Calculated properties

Q: What does r2SCAN+rVV10 give for the etch step (*O)SnF3 + HF(g) + H2O(g) → *OH + H2O(g) + SnF4(g) (HF breaking the last Sn-O back bond, with H2O as the proton's relay; once the site has reacted with 2 HF; Sn in place of the reacting Si atom; the site also has a dative bond to *OH) on hydroxylated (101) face of α-cristobalite (SiO2) bearing 4.9 Q³ silanols per nm² (periodic slab with a lateral area of 1.63 nm²) (remark: other bonds change too)?
A: The ZPE correction to the reaction energy (separated reactants → separated products) is 0.04 eV.

Task: estimate the r2SCAN+rVV10 result for the reaction Cl* + H* → HCl(g) (recombinative desorption) at two neighbouring rebonded atoms at a step's foot (Ge-Cl and Ge-H) on otherwise Cl-covered Si(001)-2×1 with rebonded SB steps (4.73 nm² cell) (remark: a state with two lone dangling bonds may have a lower, spin-polarized form).
Answer: zero-point correction to ΔE_rxn, to the separated products -0.06 eV

Task: estimate the r2SCAN+rVV10 result for the reaction Ge2H6(g) → GeH3* + GeH3* (dissociative adsorption) at two bonded surface atoms (bare Si and bare Si) on H/Si(110) surface, H-covered everywhere but the reaction site (1.25 nm² slab cell) (remark: other bonds change too; the product isn't quite the equation's).
Answer: change in zero-point energy from the separated reactants to the product 0.00 eV